{"compound": "orthorhombic CdSeTe4Zn4", "space_group": "Imm2", "method": "r²SCAN and r²SCAN+rVV10", "high-frequency dielectric constant ε_∞": 7.56, "ε_0 − ε_∞": 2.75, "real part of the refractive index": 2.75, "linear birefringence": 0.017, "reflectivity below the band gap": 0.218, "electronic polarizability [Å³ per formula unit]": 46.0}
{"compound": "orthorhombic Ba4S3Se", "space_group": "Cmmm", "method": "r²SCAN and r²SCAN+rVV10", "high-frequency dielectric constant ε_∞": 4.51, "ε_0 − ε_∞": 8.08, "real part of the refractive index": 2.12, "linear birefringence": 0.001, "reflectivity below the band gap": 0.129, "electronic polarizability [Å³ per formula unit]": 34.5}
{"compound": "orthorhombic VS2 (vanadium disulfide)", "space_group": "Fmm2", "method": "HSE06", "high-frequency dielectric constant ε_∞": 14.5, "real part of the refractive index": 3.80, "linear birefringence": 1.935, "reflectivity below the band gap": 0.341, "electronic polarizability [Å³ per formula unit]": 10.5}
{"compound": "rhombohedral Cs3H18N9Y2", "space_group": "R-3c", "method": "HSE06", "high-frequency dielectric constant ε_∞": 2.86, "real part of the refractive index": 1.69, "linear birefringence": 0.002, "reflectivity below the band gap": 0.066, "electronic polarizability [Å³ per formula unit]": 35.7}
{"compound": "rhombohedral Ca2CoO6W", "space_group": "R3", "method": "HSE06", "high-frequency dielectric constant ε_∞": 4.38, "real part of the refractive index": 2.09, "linear birefringence": 0.028, "reflectivity below the band gap": 0.125, "electronic polarizability [Å³ per formula unit]": 15.0}
{"compound": "Zr3O3N2", "space_group": "Cm", "method": "r2SCAN", "high-frequency dielectric constant ε_∞": 5.42, "ε_0 − ε_∞": 13.9, "real part of the refractive index": 2.33, "linear birefringence": 0.246, "reflectivity below the band gap": 0.159, "electronic polarizability [Å³ per formula unit]": 16.3}
{"compound": "trigonal KNiIO6 (potassium nickel(IV) periodate)", "space_group": "P312", "method": "HSE06", "high-frequency dielectric constant ε_∞": 3.93, "real part of the refractive index": 1.98, "linear birefringence": 0.600, "reflectivity below the band gap": 0.108, "electronic polarizability [Å³ per formula unit]": 15.2}
{"compound": "tetragonal Ba3O24Sr5Ti8", "space_group": "P4/mmm", "method": "r2SCAN", "remark": "has imaginary modes", "high-frequency dielectric constant ε_∞": 5.79, "real part of the refractive index": 2.41, "linear birefringence": 0.001, "reflectivity below the band gap": 0.171, "electronic polarizability [Å³ per formula unit]": 71.8, "highest infrared-active longitudinal optical mode frequency [cm^-1]": 774}
{"compound": "double perovskite Ba2YBiO6", "space_group": "Fm-3m", "method": "HSE06", "high-frequency dielectric constant ε_∞": 4.05, "real part of the refractive index": 2.01, "linear birefringence": 0.000, "reflectivity below the band gap": 0.113, "electronic polarizability [Å³ per formula unit]": 19.2}
{"compound": "V2O4F", "space_group": "Cc", "method": "HSE06", "high-frequency dielectric constant ε_∞": 3.77, "real part of the refractive index": 1.94, "linear birefringence": 0.191, "reflectivity below the band gap": 0.103, "electronic polarizability [Å³ per formula unit]": 11.4}
{"compound": "Bi(HSeO3)(SeO3)", "space_group": "Cmc21", "method": "r²SCAN and r²SCAN+rVV10", "high-frequency dielectric constant ε_∞": 3.33, "ε_0 − ε_∞": 9.17, "real part of the refractive index": 1.82, "linear birefringence": 0.251, "reflectivity below the band gap": 0.085, "electronic polarizability [Å³ per formula unit]": 17.1}
{"compound": "CaSc2O4", "space_group": "Cmcm", "method": "HSE06", "high-frequency dielectric constant ε_∞": 3.92, "real part of the refractive index": 1.98, "linear birefringence": 0.056, "reflectivity below the band gap": 0.108, "electronic polarizability [Å³ per formula unit]": 9.75}
{"compound": "BaInTaO5", "space_group": "C2/c", "method": "HSE06", "high-frequency dielectric constant ε_∞": 3.84, "real part of the refractive index": 1.96, "linear birefringence": 0.055, "reflectivity below the band gap": 0.105, "electronic polarizability [Å³ per formula unit]": 14.6}
{"compound": "tetragonal As3FSr5", "space_group": "I4/mcm", "method": "HSE06", "high-frequency dielectric constant ε_∞": 7.24, "real part of the refractive index": 2.69, "linear birefringence": 0.091, "reflectivity below the band gap": 0.210, "electronic polarizability [Å³ per formula unit]": 41.0}
{"compound": "Ba3CaIrO6", "space_group": "R-3c", "method": "PBEsol+U", "high-frequency dielectric constant ε_∞": 5.93, "ε_0 − ε_∞": 10.4, "real part of the refractive index": 2.44, "linear birefringence": 0.140, "reflectivity below the band gap": 0.175, "electronic polarizability [Å³ per formula unit]": 25.7}
{"compound": "tetragonal Zn2TiO4 (zinc orthotitanate)", "space_group": "P4322", "method": "r2SCAN", "high-frequency dielectric constant ε_∞": 4.86, "ε_0 − ε_∞": 17.6, "real part of the refractive index": 2.21, "linear birefringence": 0.009, "reflectivity below the band gap": 0.141, "electronic polarizability [Å³ per formula unit]": 10.1, "expt.": "Zn2TiO4 (Fd-3m): refractive index = 2.17 (at 589 nm)"}